When the (110) surface of ordered Hf0.8Zr0.2C in I4/mmm (film 4.6 angstroms in thickness) is calculated with r2SCAN+SOC, the density of states within about 0.2 eV of the Fermi energy is 0.116 states/eV per atom. When the (110) surface of CrIr5 in P4/mmm (5.7 Å film) is calculated with optB88-vdW, the density of states within about 0.2 eV of the Fermi energy is 1.392 states/eV per atom, the spin polarisation near the Fermi level is 7.03 % and the largest local spin magnetic moment μ_spin is 2.879 Bohr magnetons. We ran rVV10 on ordered WSe0.5Te1.5 in Pm and found that its density of states within about 0.2 eV of the Fermi energy is 0.232 states/eV per atom, its VRH shear modulus G is 21.61 GPa, its E_Hill is 55.41 GPa and its VRH Poisson's ratio is 0.282. When the (100) surface of V5W2Cr in I4/mmm (film 4.2 angstroms in thickness) is calculated with HISS (remark: doubtful), the density of states within about 0.2 eV of the Fermi energy is 1.116 states/eV per atom. When MoMn2B4 in Immm is calculated with DFT-r2SCAN, the density of states within about 0.2 eV of the Fermi energy is 0.304 states/eV per atom, the spin polarisation near the Fermi level is -29.09 % and the largest local spin magnetic moment μ_spin is 2.213 Bohr magnetons. When the (11-20) surface of Au3Ag in P-6m2 (film 4.3 angstroms in thickness) is calculated with DFT-PBEsol (remark: doubtful), the density of states within about 0.2 eV of the Fermi energy is 0.257 states/eV per atom. When the (001) surface of Nb2Pt3 in Immm (21.2 Å film) is calculated with DFT-PBEsol, the density of states within about 0.2 eV of the Fermi energy is 0.880 states/eV per atom. We ran DFT-HSE06 on the (110) surface of CsCl-type LuCd in Pm-3m (12.8 Å film) and found that its density of states within about 0.2 eV of the Fermi energy is 0.594 states/eV per atom. We ran DFT (LDA) on the (110) surface of RuIrCuAl in P4mm (film 10.1 angstroms in thickness) and found that its density of states within about 0.2 eV of the Fermi energy is 0.823 states/eV per atom. We ran TM on the (101) surface of PdAuAl4 in P4/mmm (film 10.3 angstroms in thickness) and found that its density of states within about 0.2 eV of the Fermi energy is 0.393 states/eV per atom. When the (110) surface of Mn3Fe4 in C2/m (film 7.6 angstroms in thickness) is calculated with DFT-PBEsol, the density of states within about 0.2 eV of the Fermi energy is 1.463 states/eV per atom, the spin polarisation near the Fermi level is 27.37 % and the largest local spin magnetic moment μ_spin is 2.410 Bohr magnetons. We ran DFT-PBEsol on Fe2Pt2Pd5 in C2/m and found that its density of states within about 0.2 eV of the Fermi energy is 0.894 states/eV per atom, its spin polarisation near the Fermi level is -18.43 %, its VRH shear modulus G is 74.66 GPa, its E_Hill is 200.7 GPa, its largest local spin magnetic moment μ_spin is 3.199 Bohr magnetons and its VRH Poisson's ratio is 0.344. We ran HSEsol+SOC on the (001) surface of PdHg in P213 (film 13.0 angstroms in thickness) and found that its density of states within about 0.2 eV of the Fermi energy is 0.228 states/eV per atom. We ran DFT-PBEsol on the (110) surface of AuCu8 in I4/mmm (film 10.9 angstroms in thickness) (remark: doubtful) and found that its density of states within about 0.2 eV of the Fermi energy is 0.350 states/eV per atom. When SrRuGe3 in P63/mmc is calculated with DFT-r2SCAN (remark: doubtful), the density of states within about 0.2 eV of the Fermi energy is 0.322 states/eV per atom. We ran DFT-PBEsol on the (110) surface of RhCu4Al5 in P4/m (film 18.6 angstroms in thickness) and found that its density of states within about 0.2 eV of the Fermi energy is 0.283 states/eV per atom.